Computed values

Crystal  Symmetry  System  Method  Volume [Å3/atom]
monoclinic MnScO3  Cc  -  r²SCAN  11
trigonal Ca6Sn2O7F2  P-3  -  r²SCAN  18
Ca5MgFe4(CO2)2(CO3)12  P-1  -  r2SCAN+U  12
rhombohedral ZrNb2Fe4Ni  R3m  -  r²SCAN  14
tetragonal MgTaSbO6  P-42_1m  -  r2SCAN+rVV10  11
filled skutterudite CaFe4As12  -  spin polarization neglected  r²SCAN  17
MgInF5  C2/c  -  r²SCAN  13
tetragonal MnSnVO6  P4_2nm  -  r2SCAN+U+rVV10  10